Computed values

formula & space group & theory & remark & top zone-centre optical mode [cm^-1] \\
\hline
InGa3O6 & P-1, triclinic & r2SCAN & without LO-TO splitting & 740 \\